crystal & space group & method & remark & volume [Å³ per atom] \\
\hline
WMoRuCo & Pmm2 & DFT (PBEsol) & - & 14 \\
BaLiSn & P63/mmc & r2SCAN meta-GGA & doubtful: it relaxed to a cell whose proportions differ from the given one's by over 8% & 34 \\
ZnIn & P63/mmc & SCAN+rVV10 & - & 20 \\
SnGeSi & Imm2 & HSE12s & - & 25 \\